Computed values

crystal & symmetry & functional & cell volume per atom [A^3/atom] \\
\hline
AsHf₄PSb₂ & P3̄m1, no. 164 & DFT-r2SCAN & 21.1 \\
N₂O₁₂Ra₃Si₆ & P3̄, no. 147 & DFT-r2SCAN & 14.4 \\
Mn5ZnGa4 & P4/mmm & DFT-r2SCAN & 14.1 \\
PbBe2(BO3)2 & P-1 & DFT-r2SCAN & 10.5 \\
BaBeNpS₄ & P2₁/m, no. 11 & DFT-r2SCAN & 22.8 \\
Ca₂Pt₂Rh & Immm, no. 71 & DFT-r2SCAN & 20.7 \\
Gd3Te2Se2 & C2/m & r²SCAN+rVV10 & 30.9 \\
BaCo2Al3 & Cmcm & DFT-r2SCAN & 18.3 \\